Simulation summary

With r2SCAN+rVV10, we obtain for the band of the bend of OH bonded to La (one mode per cell) at the reacting site after the step La-O-H* + HfCl4 → La-O-HfCl3* + HCl (earlier: LaCp3 binds at O-H and loses Cp as CpH, then H2O replaces the grafted group's Cp with OH, releasing CpH (twice)) on (101)-oriented alpha-cristobalite SiO₂ with 4.9 Q3 Si-OH surface sites per nm² (slab model with a cell area of 1.6 nm²) (remark: such values missed their lab check in r2SCAN+rVV10; the product may have lower forms; less sure, as it couples to atoms that were held) a harm. freq. of 439 cm⁻¹ and a harmonic frequency with H replaced by D of 331 cm⁻¹.